Computed values

Crystal	Space group	Case	observed	Functional	Remark	Result
Si6C5Ge	Pmm2, no. 25	-	-	PBE	-	density of states within about 0.4 eV of the Fermi level 0.078 states/eV per atom
Zn2SiGeAs4	I-4, no. 82	neutral arsenic vacancy defect, calculated in a cell of 40 atoms	-	r²SCAN	-	calculated widest gap near the Fermi level 0.471 eV; calculated gap between filled and empty levels 0.000 eV
Ge3Si2C	P3m1, no. 156	neutral carbon antisite on the silicon site (site 1 of 2), calculated in a cell of 24 atoms	-	r²SCAN	-	mean outward shift of the defect site's first shell of neighbours -0.265 Å; largest shift of a host atom 0.281 Å
4H-silicon carbide	-	-	SiC (cubic, F-43m): smallest direct gap = 6.0 eV (300 K)	LDA	-	calculated smallest direct gap 3.307 eV
TiCrCl6	R3	-	-	rev-vdW-DF2	-	net magnetic moment 0.50 μB per atom
PbSnAg5O6	P312, no. 149	neutral oxygen vacancy defect, calculated in a cell of 26 atoms	-	PBE	doubtful: the average over energy may be far from the value at the Fermi level itself, and can even change the other way	density of states within about 0.4 eV of the Fermi level 0.125 states/eV per atom
(111)-oriented simple cubic germanium surface	Pm-3m, no. 221	6.2 Å thick film	-	PBEsol	-	density of states within about 0.2 eV of the Fermi level 0.757 states/eV per atom
(100)-oriented WNbSi4 surface	C2/m, no. 12	8.0 Å thick film	-	PBEsol	-	work function 4.32 eV